Simulation summary

According to DFT-r2SCAN, substitutional gallium on the aluminum site (GaAl) in AlCuNb2 (Pmmm) (-0.5% equibiaxial strain parallel to (001), a {100} plane of the underlying tetragonal lattice, Ga doping level 25%) has a density of states within about 0.4 eV of the Fermi energy of 0.572 states/eV per atom.